DFT results

Q: What does PET-OMat-S (machine-learned potential) give for tetragonal Cr2N3Zr (I4/mmm) (remark: not the ground state)?
A: The shear modulus (Hill average) is 95.34 GPa, the Young's modulus (Hill average) is 241.3 GPa, the elastic constant C11 is 319.5 GPa, the elastic constant C12 is 102.8 GPa, the elastic constant C13 is 73.58 GPa and the elastic constant C33 is 408.3 GPa.

Task: estimate the PET-OMAD-S (machine-learned potential) result for InGaBP3 (P3m1) (remark: without LO-TO splitting).
Answer: top optical phonon 705 cm⁻¹